DFT results

* tetragonal lead(II) titanate, rhodium incorporated on the titanium sublattice: r2SCAN nearest-neighbour distance dNN of Rh (neighbour: O), charge +2 1.80 angstrom, off-center distance of the Rh dopant, charge state +2 0.34 angstrom, nearest-neighbour distance dNN of Rh (neighbour: O), charge +1 1.78 angstrom, off-center distance of the Rh dopant, charge state +1 0.31 angstrom, nearest-neighbour distance dNN of Rh (neighbour: O), charge 0 1.87 angstrom, off-center distance of the Rh dopant, charge state 0 0.31 angstrom
* tungstia in P2₁/c, rhodium incorporated on the tungsten sublattice: DD-RSH-CAM nearest-neighbour distance dNN of Rh (neighbour: O), charge -1 1.75 angstrom, off-center distance of the Rh dopant, charge state -1 0.24 angstrom, nearest-neighbour distance dNN of Rh (neighbour: O), charge -2 1.89 angstrom, off-center distance of the Rh dopant, charge state -2 0.23 angstrom, nearest-neighbour distance dNN of Rh (neighbour: O), charge -3 1.94 angstrom, off-center distance of the Rh dopant, charge state -3 0.18 angstrom
* magnesium aluminium oxide spinel in Fd-3m, rhodium incorporated on the aluminum sublattice: DD-RSH-CAM (remark: this charge state isn't settled) nearest-neighbour distance dNN of Rh (neighbour: O), charge -3 2.15 angstrom, off-center distance of the Rh dopant, charge state -3 0.44 angstrom
* zircon (ZrSiO₄), rhodium incorporated on the zirconium sublattice: HSE06 nearest-neighbour distance dNN of Rh (neighbour: O), charge -1 1.97 angstrom, off-center distance of the Rh dopant, charge state -1 0.47 angstrom, nearest-neighbour distance dNN of Rh (neighbour: O), charge -2 2.21 angstrom, off-center distance of the Rh dopant, charge state -2 0.17 angstrom, nearest-neighbour distance dNN of Rh (neighbour: O), charge -3 2.22 angstrom, off-center distance of the Rh dopant, charge state -3 0.40 angstrom